First-principles data

crystal, symmetry, method, field gradient Vzz (Na) [×10²¹ V/m²], field gradient's asymmetry (Na), quadrupole coupling size (Na) [MHz], highest NQR line (Na) [MHz], field gradient Vzz (F) [×10²¹ V/m²], field gradient's asymmetry (F)
NaPuF₄, P4/mmm, r2SCAN+U, -0.17, 0.96, 0.428, 0.245, 2.30, 0.76